Computed values

## Cd2STe in Pmn21
PBEsol results
lowest zone-center optical phonon frequency (negative if imaginary): 31.60 cm-1

## stannite-type Cu₂CoSiS₄
SevenNet-l3i5 (machine-learned potential) results
remark: not the ground state
lowest zone-center optical phonon frequency (negative if imaginary): 79.74 cm-1

## Sn₂C in Fm-3m, #225
PET-OMat-S (machine-learned potential) results
lowest zone-center optical phonon frequency (negative if imaginary): -89.49 cm-1

## RuP₄ in C222₁, #20
PBEsol results
lowest zone-center optical phonon frequency (negative if imaginary): 145.8 cm-1
one-third of the trace of the high-frequency dielectric tensor: 18.72
direction-averaged n(0): 4.327